DFT results

When the Zr-Si pair (Zr_Hf–Si_Hf) in ferroelectric orthorhombic HfO2 (charge +1, spin 1/2, about C1 symmetry, nucleus: Hf with 7 O at 2.05 to 2.32 Å, 3.54 Å from the atom with the most spin) is calculated with r2SCAN on HSE06 geometries (remark: the electron may be partly the host's own; the isotropic part lacks core polarization), the isotropic component of the ¹⁷⁷Hf hyperfine tensor is -6.04 MHz and the axial part (A∥ − A_iso)/2 of the ¹⁷⁷Hf hyperfine tensor is 0.15 MHz.
When the W-Ga pair (W_Hf–Ga_Hf) in ordered Hf0.5Zr0.5O2 in #7 (polar orthorhombic phase, Hf and Zr in alternate (001) planes, charge -1, spin 1, about C1 symmetry, nucleus: Hf with 7 O at 2.04 to 2.26 Å, 3.53 Å from the atom with the most spin) is calculated with DD-PBE0 on HSE06 geometries (remark: hardly checked against measurements for such a metal; the isotropic part lacks core polarization), the isotropic component of the ¹⁷⁷Hf hyperfine tensor is 4.47 MHz and the axial part (A∥ − A_iso)/2 of the ¹⁷⁷Hf hyperfine tensor is 0.27 MHz.
When Hf on Al's site next to Mg on Al's site in wurtzite AlN in P63mc (charge -1, spin 1/2, about Cs symmetry, nucleus: Hf with 5 N at 2.04 to 2.92 Å, part of the defect and with the most spin) is calculated with DD-PBE0 on HSE06 geometries (remark: hardly checked against measurements for such a metal; the orbital term is left out, and may be large; the isotropic part lacks core polarization), the isotropic component of the ¹⁷⁷Hf hyperfine tensor is 89.3 MHz and the axial part (A∥ − A_iso)/2 of the ¹⁷⁷Hf hyperfine tensor is 25.0 MHz.
When Sc on the Hf site (Sc_Hf) in hafnon (HfSiO4) (charge +1, spin 1, about C1 symmetry, nucleus: Hf with 8 O at 2.06 to 2.28 Å, 4.07 Å from the atom with the most spin) is calculated with DFT-HSE06 (remark: a lower, rearranged state exists; the isotropic part lacks core polarization), the isotropic component of the ¹⁷⁷Hf hyperfine tensor is -8.94 MHz and the axial part (A∥ − A_iso)/2 of the ¹⁷⁷Hf hyperfine tensor is -0.33 MHz.
We ran DFT-HSE06 on Hf on Si's site next to N on O's site in α-quartz SiO2 in P3221 (charge +2, spin 1/2, about C1 symmetry, nucleus: Hf with 5 O at 1.87 to 2.47 Å and 1 N at 2.15 Å, part of the defect, 2.15 Å from the atom with the most spin) (remark: the isotropic part lacks core polarization) and found that its isotropic component of the ¹⁷⁷Hf hyperfine tensor is -25.3 MHz and its axial part (A∥ − A_iso)/2 of the ¹⁷⁷Hf hyperfine tensor is 1.87 MHz.